DFT results

At the DFT-PBEsol level, tetragonal cesium strontium phosphide CsSrP [No. 129] shows an electron effective mass m* of 0.25 mₑ.
At the DFT-r2SCAN level, cubic Li9NTe3 [No. 221] shows an electron effective mass m* of 0.32 mₑ.
At the DFT-HSE06 level, tetragonal magnesium mercury zinc telluride MgHg2ZnTe4 [No. 82] shows an electron effective mass m* of 0.09 mₑ.
According to DFT-HSE06, CsCl-type SrSe [Pm-3m] has an electron effective mass m* of 0.39 mₑ.